DFT results

## Cu2InAlTe4 (space group I-42m, no. 121), Cu vacancy defect, in the growth limit that most favours this defect
r2SCAN+rVV10 with HSE06 band edges results
defect formation energy ΔH_D,q (q = 0, E_F = E_V): 0.45 eV
defect formation energy ΔH_D,q (q = -1, E_F = E_V): 0.50 eV

## Ca3VN3 (space group Cmcm), S on N's site, site 8g at 0.19 0.62 0.25
r2SCAN with HSE06 band edges results
zero-phonon line energy E_ZPL for capture of a hole by the defect with charge 0: 1.00 eV
Franck–Condon relaxation energy on hole trapping by the 0 charge state: 0.36 eV
average vibrational quantum for hole capture by a center of charge 0: 63 meV
lower-bound Huang-Rhys factor for capture of a hole by the defect with charge 0: 5.8
classical activation barrier to radiationless hole capture at a centre of charge 0: 0.29 eV
emission maximum assuming radiative hole capture by a center of charge 0: 0.64 eV

## NiAs-type titanium monoantimonide(10-10) surface, terminated by Sb over 2 Ti
DFT (r2SCAN) results
isotropic part of the surface stress tensor (positive for tension): 1.0 N/m

## Lu2Cu(SO4)2(TeO3)2 (space group P-1), (010) surface, ending in O over 2 O
DFT (r2SCAN) results
outward relaxation of surface O atoms relative to the slab center: -0.02 Å

## K2H7P3O9 (space group P-1), (101) surface, ending in H (out of HO) over O, H, HO, P, O (out of HO) and P
DFT (r2SCAN) results
E_surf: 0.16 J/m2

## SrAg2SiS4 (space group I222, no. 23), Sr vacancy defect, in the growth limit that most favours this defect
r2SCAN with HSE06 band edges results
defect formation energy ΔH_D,q (q = 0, E_F = E_V): -0.04 eV
defect formation energy ΔH_D,q (q = -1, E_F = E_V): 0.00 eV
defect formation energy ΔH_D,q (q = -2, E_F = E_V): 0.16 eV

## Ba2V2O7 (space group P-1), (001) surface, ending in O over O and BaO2, from the bulk band edges
hybrid DFT (HSE06) results
electron affinity: 1.77 eV

## AgPO3 (space group P21/c), Ag vacancy
r2SCAN with HSE06 band edges results
remark: further charges may be stable
ZPL of the conduction-band-to-defect transition (initial charge state 0): 2.66 eV
Franck-Condon shift d_FC for capture of an electron by a center of charge 0: 0.98 eV
average phonon energy ⟨ħω⟩ for electron trapping at a defect of charge 0: 68 meV
classical barrier for nonradiative electron capture in the 0 charge state: 0.72 eV
PL band maximum ħω_max for radiative capture of a CBM electron in charge state 0: 1.68 eV
FWHM at room temperature of the luminescence from electron capture by a centre of charge 0: 0.65 eV